Compound	Space group	Case	Method	Result
ordered Nb0.125Ta0.875	No. 123	-	MACE-MPA-0 (machine-learned potential)	atomic volume 18 Å³ per atom
CoMoSe4	No. 13	-	AM05	electronic density of states near the Fermi level (within about 0.4 eV) 0.564 states/eV per atom
NiZnCl6	R-3	-	r2SCAN	directionally averaged hole effective mass (harmonic mean) 1.277 m0
Al6N4PAs	No. 156	constrained to the Ga6N4PAs lattice	r2SCAN	incompressibility 106 GPa